Computed values

| Formula | Space group | Case | Functional | net magnetic moment μ [μ_B/atom] |
|---|---|---|---|---|
| CrCTe | Pmn21 | +2% biaxial strain in the (010) plane | LDA | 0.7 |